Q: What does r²SCAN give for the recoil ejection of Hf from the surface of HfO2(-111) (monoclinic), bare then modified, O ⟶ 2 Br at 3.1 nm⁻² (kick along the outward normal to the Hf atom, which has 5 Hf-O and 2 Hf-Br bonds to the surface and lies 2.43 Å below the highest atom, 1.31 nm² cell at 0 K) (remark: not checked against measurements)?
A: The frozen-atom removal energy (to take neutral Hf far away with every atom frozen) is 23.29 eV.

Q: What does HSE06 on r2SCAN geometries give for the recoil ejection of Si2Br5 from the surface of Br/Si(100) at a coverage of 13.5 nm⁻² (substrate initially bare with p(2×2) buckled dimers) (kick along the outward normal to the group Si2Br5 as a whole, which has 1 Si-Si bond to the surface and whose Si lies 3.48 Å below the highest atom, 1.18 nm² cell at 0 K) (remark: the same calculation in r2SCAN missed its lab check on differences between elements' cohesive energies)?
A: The frozen-atom removal energy (to take neutral Si2Br5 far away with every atom frozen) is 1.95 eV.